Computed values

GGA-PBE gives Pb2LaTaO6 [Pmm2] (remark: doubtful: it includes the strain energy of another functional's geometry) an E$_{form}$ of -2.28 eV/atom.